Simulation summary

crystal & system & method & remark & nearest-neighbour distance from the molecule's Si to inhibitor H [Å] & height of the precursor Si atom above the topmost heavy atom of the undisturbed layer [Å] & net QTAIM (Bader) charge of the adsorbed species [e] \\
\hline
pristine W(110) & (diisopropylamino)silane adsorbed on a full inhibitor layer of butanethiol (bound by BuSH → C4H9S* + ½ H2; 6.1 per nm²), less one molecule per cell,, slab cell with a surface area of 1.48 nm² & r2SCAN+rVV10 & the reference layer relaxed to a lower form & 2.67 & 1.0 & 0.01 \\